First-principles data

* CuY5Te4 [I4/m, tetragonal], Cu-site Au (AuCu), 1 out of 4: GGA-PBEsol substitution energy -1.45 eV
* PdAl3 [Pnma], Ge substituting for Al (9-fold site), 1 in 24: r²SCAN substitution energy 0.65 eV
* MnW2Ti [F-43m, cubic], Mn-site Cr (CrMn), 1 out of 8: BEEF-vdW (remark: doubtful: it includes the strain energy of another functional's geometry) substitution energy 0.25 eV
* Pt2Ta2Se5Te3 [P3m1, trigonal], Se-site P (PSe) (site 5 of 5), 1 out of 20: r2SCAN+D3(BJ) substitution energy 0.51 eV
* cubic perovskite BaNbO3 [Pm-3m], Cd substituting for Nb, 1 in 8: HSE (remark: doubtful: it includes the strain energy of another functional's geometry) substitution energy 2.28 eV
* BiCu3Se4 [I-42m, tetragonal], Bi-site Zr (ZrBi), 1 out of 4: HSE substitution energy -3.13 eV
* MnZr5Sb3 [P63/mcm, hexagonal], Zr-site Ti (TiZr) (8-fold site), 1 out of 20: r2SCAN+rVV10 substitution energy 0.46 eV
* Pt3In [C2/m], Sn substituting for In, 1 in 8: GGA-PBEsol substitution energy 0.08 eV
* La3NiAl5 [P31m], Si substituting for Al (9-fold site), 1 in 15: SevenNet-l3i5 (machine-learned potential) substitution energy -0.71 eV
* BaPtN [P42/mmc], Au substituting for Pt, 1 in 8: AM05 (remark: doubtful: it includes the strain energy of another functional's geometry) substitution energy 1.19 eV
* Y3GeTe2 [C2/m, monoclinic], Y-site Hf (HfY) (site 2 of 2), 1 out of 18: GGA-PBEsol substitution energy 1.78 eV
* C40 WSi2, W-site Cr (CrW), 1 out of 9: SevenNet-0 (machine-learned potential) substitution energy -0.04 eV
* InYSe3 [R3m, rhombohedral], Se-site S (SSe) (next to 1 In), 1 out of 21: HSE06+D3(BJ) (remark: doubtful: it includes the strain energy of another functional's geometry) substitution energy -0.43 eV
* Na2H4NiSe2O10 [P-1], P substituting for O (site 4 of 5), 1 in 20: r²SCAN substitution energy 4.62 eV
* MnSr3N3 [P63/m, hexagonal], N-site P (PN), 1 out of 12: WC (remark: doubtful: it includes the strain energy of another functional's geometry) substitution energy 1.46 eV
* PtSn2TaSe8 [P3m1, trigonal], Se-site P (PSe) (site 5 of 8), 1 out of 32: r²SCAN (remark: doubtful: it includes the strain energy of another functional's geometry) substitution energy 0.90 eV
* Ba2NiP [R3m], La substituting for Ba (site 2 of 2), 1 in 14: r2SCAN+SOC (remark: doubtful: it includes the strain energy of another functional's geometry) substitution energy -0.42 eV
* Au3RbSi [R3, rhombohedral], Si-site Ge (GeSi), 1 out of 7: HSE substitution energy 0.11 eV
* Zn2Cl3Br [Pmm2], Al substituting for Zn (next to 2 Br and 2 Cl), 1 in 8: vdW-DF-cx substitution energy 1.32 eV
* USi3 [Pm-3m, cubic], U-site Y (YU), 1 out of 8: GGA-PBEsol substitution energy 0.44 eV
* AlCu2Pt [I-4m2, tetragonal], Al-site Ge (GeAl), 1 out of 8: GGA-PBEsol substitution energy 1.14 eV
* AsP3 [R3], Si substituting for As, 1 in 18: DFT-LDA (remark: doubtful: it includes the strain energy of another functional's geometry) substitution energy 0.54 eV
* Co2MgB2 [I4/mmm, tetragonal], Mg-site In (InMg), 1 out of 5: DFT-LDA (remark: doubtful: it includes the strain energy of another functional's geometry) substitution energy 1.24 eV
* Co4AsSb3 [Pmm2, orthorhombic], As-site Sn (SnAs), 1 out of 4: r²SCAN substitution energy 0.25 eV
* 1T-VS2 [P-3m1, trigonal], vanadium-site Te (Te_{V}), 1 out of 9: HSE06+D3(BJ) (remark: doubtful: it includes the strain energy of another functional's geometry) substitution energy 3.86 eV
* Y2Ba2Ge2O [I4/mmm, tetragonal], O-site N (NO), 1 out of 5: SevenNet-l3i5+D3(BJ) (machine-learned potential) substitution energy 2.80 eV
* Zn2MgO3 [C2221, orthorhombic], Mg-site Ca (CaMg), 1 out of 8: DFT-LDA (remark: doubtful: it includes the strain energy of another functional's geometry) substitution energy -0.43 eV
* Ru7B3 [P63mc, hexagonal], B-site O (OB), 1 out of 12: r²SCAN substitution energy 1.34 eV
* Sn2Pb3MgTe6 [P-1, triclinic], Te-site Bi (BiTe) (next to 3 Pb and 3 Sn), 1 out of 18: r2SCAN+SOC (remark: doubtful: it includes the strain energy of another functional's geometry) substitution energy 1.18 eV
* AgY4 [I4/m, tetragonal], Ag-site Pb (PbAg), 1 out of 5: rev-vdW-DF2 (remark: doubtful: it includes the strain energy of another functional's geometry) substitution energy -0.28 eV
* Bi2O2Te [I4/mmm, tetragonal], Bi-site Gd (GdBi), 1 out of 10: GGA-PBEsol substitution energy -5.05 eV
* MoTaZr2C4 [P1, triclinic], Ta-site Sc (ScTa), 1 out of 4: GGA-PBEsol substitution energy -0.25 eV